Computed values

La substituting for Hf at the (011) twin boundary in monoclinic HfO2 (charge -1, one solute atom per 1.13 nm²) was studied in PBEsol (remark: not checked against measurements; no finite-size charge correction; the two grains differ in potential), where its solute binding energy at the most stable site relative to a substitutional site in bulk HfO2, negative if bound equals -1.39 eV.